Formula  Symmetry  Method  Result
AlCo5Sc12  Immm, no. 71  r2SCAN meta-GGA  Bader volume averaged over Sc sites 14.2 Å3; Bader volume averaged over Co sites 27.3 Å3; Bader volume averaged over Al sites 38.6 Å3
Ca8ZnGa2  C2/m  r2SCAN meta-GGA  Bader volume averaged over Ca sites 19.2 Å3; Bader volume averaged over Zn sites 67.7 Å3; Bader volume averaged over Ga sites 60.2 Å3
ordered FeRh2Ga0.5Al0.5  P4/mmm, no. 123  r2SCAN meta-GGA  Bader volume averaged over Fe sites 10.0 Å3; Bader volume averaged over Rh sites 17.6 Å3; Bader volume averaged over Ga sites 11.1 Å3; Bader volume averaged over Al sites 5.5 Å3
H4KNaZn  P2_1/m, no. 11  r2SCAN meta-GGA  Bader volume averaged over K sites 21.9 Å3; Bader volume averaged over Na sites 9.7 Å3; Bader volume averaged over Zn sites 16.7 Å3; Bader volume averaged over H sites 13.0 Å3
CoNiZr2  P-1, no. 2  r2SCAN meta-GGA  Bader volume averaged over Zr sites 14.8 Å3; Bader volume averaged over Co sites 17.7 Å3; Bader volume averaged over Ni sites 17.4 Å3
Ca2Ir4NiP3  P-4m2, no. 115  r2SCAN meta-GGA  Bader volume averaged over Ca sites 12.0 Å3; Bader volume averaged over Ni sites 11.7 Å3; Bader volume averaged over Ir sites 19.9 Å3; Bader volume averaged over P sites 14.8 Å3
InN2Sc4Si  P-6m2, no. 187  r2SCAN meta-GGA  Bader volume averaged over Sc sites 10.6 Å3; Bader volume averaged over In sites 30.9 Å3; Bader volume averaged over Si sites 25.9 Å3; Bader volume averaged over N sites 14.7 Å3
Cr2NiRu  I4/mmm, no. 139  r2SCAN meta-GGA  Bader volume averaged over Cr sites 10.4 Å3; Bader volume averaged over Ni sites 12.4 Å3; Bader volume averaged over Ru sites 16.8 Å3